formula	case	theory	remark	effective coordination number around Ho	average first-shell bond length of Ho [Å]	effective coordination number around Hf	average first-shell bond length of Hf [Å]	effective coordination number around O	average first-shell bond length of O [Å]
Ho-doped, O-deficient tetragonal HfO2 (P42/nmc) with Ho on 18.8% of cation sites and compensating vacancies on 4.69% of O sites	relaxed lattice parameters and positions (zero stress), one Hf26Ho6O61 SQS, no configurational averaging	r2SCAN+rVV10	the tetragonal cell is distorted, and is tetragonal only on average; nearer to cubic than to tetragonal	7.2	2.316	6.7	2.135	3.5	2.158